Task: estimate the r²SCAN result for Zr2NiCu3Al2 [P3m1].
Answer: bulk elastic modulus 144 GPa